DFT results

[ωB97X-D3(BJ)] exit-channel complex of the gas-phase Hf(CH3O)4 + AlCl3 → Hf(CH3O)3Cl + Al(CH3O)Cl2 ligand exchange, S = 0: molar entropy at 298 K and 1 bar referenced to the isolated reactants = -180.8 J/(mol K), r(O–Al) for the extra bond linking the two reactants = 1.79 Å, Mayer bond order (MBO) of the additional O–Al bond linking the reactants = 0.73, net Hirshfeld charge on the first reactant moiety = 0.28 e